DFT results

Ag2SnTe2Se (Cmc21), Sn on Ag's site
functional: r2SCAN+rVV10 with HSE06 band edges
remark: further charges may be stable
(+1/-1) CTL above the VBM: 0.52 eV
(+1/-1) CTL below the CBM: 0.02 eV

MgTa₂O₆ (magnesium tantalate) (Pbcn, no. 60), Ta self-interstitial (Taᵢ)
functional: r2SCAN with HSE06 band edges
remark: further charges may be stable
(+1/0) CTL above the VBM: 4.80 eV
(+1/0) CTL below the CBM: 0.96 eV
(0/-1) CTL above the VBM: 4.81 eV
(0/-1) CTL below the CBM: 0.95 eV
(-1/-3) CTL above the VBM: 5.15 eV
(-1/-3) CTL below the CBM: 0.61 eV